We ran transition-state theory on rev-vdW-DF2//r²SCAN+rVV10 on bis(ethylbenzene)molybdenum adsorbed on a full inhibitor layer of acetylacetone (enol) (bound by Hacac → C5H7O2* + ½ H2; 3.3 per nm²), less one molecule per cell, on bare Mo(110) (1.54 nm² cell) (remark: not checked against measurements; with estimated vibrations) and found that its Arrhenius activation energy of molecular desorption (250 °C) is 0.68 eV, its log10 of the rate constant of molecular desorption in s⁻¹ (150 °C) is 10.3, its log10 of the rate constant of molecular desorption in s⁻¹ (250 °C) is 11.9 and its log10 of the rate constant of molecular desorption in s⁻¹ (350 °C) is 12.9.
When bis(ethylbenzene)molybdenum adsorbed on a full inhibitor layer of butanethiol (bound by BuSH → C4H9* + S* + ½ H2; 2.7 per nm²) on clean (110) surface of tungsten (slab cell with a surface area of 1.48 nm²) is calculated with transition-state theory on rev-vdW-DF2//r²SCAN+rVV10 (remark: not checked against measurements; a structure isn't fully relaxed; with estimated vibrations), the Arrhenius activation energy of molecular desorption (250 °C) is 0.73 eV, the log10 of the rate constant of molecular desorption in s⁻¹ (150 °C) is 9.8, the log10 of the rate constant of molecular desorption in s⁻¹ (250 °C) is 11.5 and the log10 of the rate constant of molecular desorption in s⁻¹ (350 °C) is 12.6.
We ran transition-state theory on HSE06-D3(BJ)//r²SCAN+rVV10 on bis(cyclopentadienyl)ruthenium adsorbed on a full inhibitor layer of (dimethylamino)trimethylsilane (bound by SiMe3(NMe2) + H* → SiC3H9* + C2H7N; 2.8 per nm²) on amorphous SiO₂ surface bearing 4.1 OH groups per nm² (slab cell with a surface area of 1.45 nm²) (remark: not checked against measurements; one patch of a glass that a learned potential made; the slab has a lower form; with estimated vibrations) and found that its Arrhenius activation energy of molecular desorption (250 °C) is 0.45 eV, its log10 of the rate constant of molecular desorption in s⁻¹ (150 °C) is 10.9, its log10 of the rate constant of molecular desorption in s⁻¹ (250 °C) is 12.0 and its log10 of the rate constant of molecular desorption in s⁻¹ (350 °C) is 12.6.
We ran transition-state theory on ωB97M-V//r²SCAN+rVV10 on pyrrole adsorbed on amorphous Al2O3 with 7.2 OH per nm² (1.11 nm² cell) (remark: not checked against measurements; includes a surface proton's move; one patch of a glass that a learned potential made; the slab has a lower form) and found that its Arrhenius activation energy of molecular desorption (250 °C) is 0.89 eV, its log10 of the rate constant of molecular desorption in s⁻¹ (150 °C) is 6.0, its log10 of the rate constant of molecular desorption in s⁻¹ (250 °C) is 8.0, its log10 of the rate constant of molecular desorption in s⁻¹ (350 °C) is 9.4 and its log10 of the rate constant of molecular desorption in s⁻¹ (450 °C) is 10.3.
When dichlorobis(cyclopentadienyl)hafnium adsorbed on a full inhibitor layer of (dimethylamino)trimethylsilane (bound by SiMe3(NMe2) + H* → SiC3H9* + C2H7N; 2.5 per nm²) on amorphous HfO2 with 6.7 OH per nm² (1.19 nm² cell) is calculated with transition-state theory on r²SCAN+rVV10 (remark: not checked against measurements; one patch of a glass that a learned potential made; with estimated vibrations), the Arrhenius activation energy of molecular desorption (250 °C) is 0.68 eV, the log10 of the prefactor of molecular desorption in s⁻¹ (250 °C) is 17.6, the log10 of the rate constant of molecular desorption in s⁻¹ (150 °C) is 9.6, the log10 of the rate constant of molecular desorption in s⁻¹ (250 °C) is 11.1 and the log10 of the rate constant of molecular desorption in s⁻¹ (350 °C) is 12.2.
We ran transition-state theory on rev-vdW-DF2//r²SCAN+rVV10 on WF6 adsorbed on a full inhibitor layer of acetylacetone (enol) (bound by Hacac → C5H7O2* + ½ H2; 3.4 per nm²), less one molecule per cell, on pristine TiN(100) (slab cell with a surface area of 1.78 nm²) (remark: not checked against measurements; it binds more strongly between the inhibitors; its electronic state is in doubt; the adsorbed precursor is ionized, so this holds only at about one per cell; with estimated vibrations) and found that its Arrhenius activation energy of molecular desorption (400 °C) is 0.87 eV, its log10 of the rate constant of molecular desorption in s⁻¹ (250 °C) is 7.1, its log10 of the rate constant of molecular desorption in s⁻¹ (400 °C) is 9.0 and its log10 of the rate constant of molecular desorption in s⁻¹ (550 °C) is 10.1.
We ran transition-state theory on r²SCAN+rVV10 on tetrakis(dimethylamido)hafnium adsorbed on a full inhibitor layer of HCOOH (bound by HCOOH → CHO2* + ½ H2; 7.6 per nm²) on clean (0001) surface of ruthenium (slab cell with a surface area of 1.57 nm²) (remark: not checked against measurements; with estimated vibrations) and found that its Arrhenius activation energy of molecular desorption (250 °C) is 0.87 eV, its log10 of the prefactor of molecular desorption in s⁻¹ (250 °C) is 19.1, its log10 of the rate constant of molecular desorption in s⁻¹ (150 °C) is 8.7, its log10 of the rate constant of molecular desorption in s⁻¹ (250 °C) is 10.7 and its log10 of the rate constant of molecular desorption in s⁻¹ (350 °C) is 12.0.
When (2,4-dimethylpentadienyl)(ethylcyclopentadienyl)ruthenium adsorbed on Si(100)-(2×1), with one H on each dimer atom (1.18 nm² cell) is calculated with transition-state theory on ωB97M-V//r²SCAN+rVV10 (remark: not checked against measurements; crowded by its periodic images), the Arrhenius activation energy of molecular desorption (250 °C) is 0.68 eV, the log10 of the rate constant of molecular desorption in s⁻¹ (150 °C) is 9.7, the log10 of the rate constant of molecular desorption in s⁻¹ (250 °C) is 11.2, the log10 of the rate constant of molecular desorption in s⁻¹ (350 °C) is 12.3 and the log10 of the rate constant of molecular desorption in s⁻¹ (450 °C) is 13.0.
We ran transition-state theory on rev-vdW-DF2//r²SCAN+rVV10 on pyridine adsorbed on amorphous TiO₂ surface bearing 4.1 OH groups per nm² (slab cell with a surface area of 1.46 nm²) (remark: not checked against measurements; one patch of a glass that a learned potential made) and found that its Arrhenius activation energy of molecular desorption (250 °C) is 1.09 eV, its log10 of the rate constant of molecular desorption in s⁻¹ (150 °C) is 4.1, its log10 of the rate constant of molecular desorption in s⁻¹ (250 °C) is 6.6, its log10 of the rate constant of molecular desorption in s⁻¹ (350 °C) is 8.3 and its log10 of the rate constant of molecular desorption in s⁻¹ (450 °C) is 9.5.
We ran transition-state theory on rev-vdW-DF2//r²SCAN+rVV10 on tricarbonyl(2,3-dimethylbutadiene)ruthenium adsorbed on a full inhibitor layer of pyridine (bound by pyridine → C5H4N* + ½ H2; 4.7 per nm²), less one molecule per cell, on clean (111) surface of copper (slab cell with a surface area of 1.48 nm²) (remark: not checked against measurements; with estimated vibrations) and found that its Arrhenius activation energy of molecular desorption (250 °C) is 0.66 eV, its log10 of the rate constant of molecular desorption in s⁻¹ (150 °C) is 10.6 and its log10 of the rate constant of molecular desorption in s⁻¹ (250 °C) is 12.1.
We ran transition-state theory on optB88-vdW//r²SCAN+rVV10 on bis(ethylcyclopentadienyl)ruthenium adsorbed on a full inhibitor layer of butanoic acid (bound by nPrCOOH + NH2* → C4H7O2* + NH3; 4.3 per nm²) on a-Si₃N₄ with an areal density of 4.3 per nm² for NH₂ and 4.3 per nm² for NH (slab cell with a surface area of 1.16 nm²) (remark: not checked against measurements; one patch of a glass that a learned potential made; the slab has a lower form; with estimated vibrations) and found that its Arrhenius activation energy of molecular desorption (250 °C) is 0.96 eV, its log10 of the rate constant of molecular desorption in s⁻¹ (150 °C) is 6.8, its log10 of the rate constant of molecular desorption in s⁻¹ (250 °C) is 9.0 and its log10 of the rate constant of molecular desorption in s⁻¹ (350 °C) is 10.5.
When HfCl4 adsorbed on a full inhibitor layer of butanethiol (bound by BuSH → C4H9S* + H*; 5.1 per nm²), less one molecule per cell, on pristine C54-TiSi₂(001) (slab cell with a surface area of 1.57 nm²) is calculated with transition-state theory on r²SCAN+rVV10 (remark: not checked against measurements; it binds more strongly between the inhibitors; rates may be too high at low temperature; the slab has a lower form; with estimated vibrations), the Arrhenius activation energy of molecular desorption (250 °C) is 0.40 eV, the log10 of the prefactor of molecular desorption in s⁻¹ (250 °C) is 16.5, the log10 of the rate constant of molecular desorption in s⁻¹ (150 °C) is 11.7 and the log10 of the rate constant of molecular desorption in s⁻¹ (250 °C) is 12.7.
When bis(dimethylamino)dimethylsilane adsorbed on m-ZrO₂(1̄11) hydroxylated with 4.5 bridging OH nm⁻² (slab cell with a surface area of 1.33 nm²) is calculated with transition-state theory on optB88-vdW//r²SCAN+rVV10 (remark: not checked against measurements; includes a rearrangement of the surface), the Arrhenius activation energy of molecular desorption (250 °C) is 1.42 eV, the log10 of the rate constant of molecular desorption in s⁻¹ (150 °C) is 4.0, the log10 of the rate constant of molecular desorption in s⁻¹ (250 °C) is 7.3, the log10 of the rate constant of molecular desorption in s⁻¹ (350 °C) is 9.5 and the log10 of the rate constant of molecular desorption in s⁻¹ (450 °C) is 11.0.
When HfCl4 adsorbed on hexagonal-phase La₂O₃(0001) hydroxylated to 10.0 OH groups/nm² (slab cell with a surface area of 1.20 nm²) is calculated with transition-state theory on ωB97M-V//r²SCAN+rVV10 (remark: not checked against measurements; includes a rearrangement of the surface; the slab has a lower form; the surface has many forms, and lower ones may exist), the Arrhenius activation energy of molecular desorption (250 °C) is 3.91 eV, the log10 of the rate constant of molecular desorption in s⁻¹ (150 °C) is -27.6, the log10 of the rate constant of molecular desorption in s⁻¹ (250 °C) is -18.7, the log10 of the rate constant of molecular desorption in s⁻¹ (350 °C) is -12.7 and the log10 of the rate constant of molecular desorption in s⁻¹ (450 °C) is -8.3.
We ran transition-state theory on optB88-vdW//r²SCAN+rVV10 on bis(ethylcyclopentadienyl)ruthenium adsorbed on a full inhibitor layer of acetic acid (bound by AcOH + OH* → C2H3O2* + H2O; 3.4 per nm²), less one molecule per cell, on amorphous WO₃ with 4.1 × 10¹⁴ OH/cm² (model of W native oxide) (slab cell with a surface area of 1.46 nm²) (remark: not checked against measurements; its electronic state is in doubt; one patch of a glass that a learned potential made; with estimated vibrations) and found that its Arrhenius activation energy of molecular desorption (250 °C) is 1.16 eV, its log10 of the rate constant of molecular desorption in s⁻¹ (150 °C) is 4.4, its log10 of the rate constant of molecular desorption in s⁻¹ (250 °C) is 7.1 and its log10 of the rate constant of molecular desorption in s⁻¹ (350 °C) is 8.8.
When ethanol adsorbed on amorphous Ta₂O₅ surface bearing 4.7 OH groups per nm² (slab cell with a surface area of 1.27 nm²) is calculated with transition-state theory on HSE06-D3(BJ)//r²SCAN+rVV10 (remark: not checked against measurements; one patch of a glass that a learned potential made; the slab has a lower form), the Arrhenius activation energy of molecular desorption (250 °C) is 1.03 eV, the log10 of the rate constant of molecular desorption in s⁻¹ (150 °C) is 4.8, the log10 of the rate constant of molecular desorption in s⁻¹ (250 °C) is 7.2, the log10 of the rate constant of molecular desorption in s⁻¹ (350 °C) is 8.8 and the log10 of the rate constant of molecular desorption in s⁻¹ (450 °C) is 9.9.
We ran transition-state theory on optB88-vdW//r²SCAN+rVV10 on RuO4 adsorbed on amorphous-like RuO₂ layer on Ru(0001) with 3.8 surface OH per nm² (modelling Ru's native oxide) (slab cell with a surface area of 1.57 nm²) (remark: not checked against measurements; a structure isn't fully relaxed; includes a rearrangement of the surface; its electronic state is in doubt; one patch of a glass that a learned potential made) and found that its Arrhenius activation energy of molecular desorption (250 °C) is 1.73 eV, its log10 of the rate constant of molecular desorption in s⁻¹ (150 °C) is -2.6, its log10 of the rate constant of molecular desorption in s⁻¹ (250 °C) is 1.3, its log10 of the rate constant of molecular desorption in s⁻¹ (350 °C) is 4.0 and its log10 of the rate constant of molecular desorption in s⁻¹ (450 °C) is 5.9.